Computed values

Si(100)-(2×1), with one H on each dimer atom, reaction Si-H* + HfI4 → Si-HfI3* + HI (ligand exchange on a hydrogen-ended surface), 1.18 nm² cell; rev-vdW-DF2//r²SCAN+rVV10 (remark: not checked against measurements); barrier height referenced to the adsorbed state 1.64 eV; E_TS relative to separated reactants 1.18 eV; activation energy of the reverse reaction starting from the adsorbed products 0.30 eV; max(E_j − E_i) over all states i and later states j of the reaction path, including the desorbed state 1.64 eV
α-cristobalite SiO2(101) surface with a single-silanol density of 4.9 nm⁻², reaction O-SiCl3* + H2O → O-SiCl2(OH)* + HCl (co-reactant's ligand exchange; following O-H* + SiCl4 → O-SiCl3* + HCl; the grafted Si is bonded to one O of the surface), lateral cell area of 1.63 nm²; r²SCAN+rVV10 (remark: this method missed its lab check on barriers; a higher saddle may lie on the way); barrier height referenced to the adsorbed state 0.68 eV; E_TS relative to separated reactants -0.06 eV; activation energy of the reverse reaction starting from the adsorbed products 0.81 eV